At the MS0 level, trigonal SrPb2Te3 (P-3m1) shows a hole eff. mass (directional harmonic avg.) of 0.249 m_e.
At the r²SCAN level, Cd2Sn2P3Sb (C2) shows a hole eff. mass (directional harmonic avg.) of 0.107 m_e.
According to GGA-PBEsol, Mg4P2O (I4/mmm) (remark: doubtful) has a hole eff. mass (directional harmonic avg.) of 0.539 m_e.
At the GGA-PBEsol level, monoclinic Cs6B2SO5 (Pm) (remark: doubtful) shows a hole eff. mass (directional harmonic avg.) of 4.645 m_e.
At the r²SCAN level, tetragonal MgZnCdSnSe4 (I-4) shows a hole eff. mass (directional harmonic avg.) of 1.061 m_e.
According to TASK, MgSiO3 (R32) has a hole eff. mass (directional harmonic avg.) of 2.960 m_e.
At the r²SCAN level, trigonal BaPbSO6 (P312) (remark: doubtful) shows a hole eff. mass (directional harmonic avg.) of 4.614 m_e.
At the r²SCAN level, monoclinic ordered PbZnSe1.5Te0.5 (Pm) shows a hole eff. mass (directional harmonic avg.) of 0.724 m_e.
At the rVV10 level, rhombohedral ordered Rb2S0.5Se0.5 (R-3m) (remark: doubtful) shows a hole eff. mass (directional harmonic avg.) of 2.567 m_e.
According to DFT-LDA, orthorhombic ordered Mg0.5Cd0.5Se0.25S0.75 (Pmm2) has a hole eff. mass (directional harmonic avg.) of 0.455 m_e and a MgCdS2–MgCdSe2 mixing energy (Pmmn endmembers as reference) of 13.23 meV per atom.
At the r²SCAN level, rhombohedral HfTeH2 (R3m) shows a hole eff. mass (directional harmonic avg.) of 0.273 m_e.
According to DFT-LDA, monoclinic Ca2V2O7 (C2/m) (remark: doubtful) has a hole eff. mass (directional harmonic avg.) of 3.322 m_e.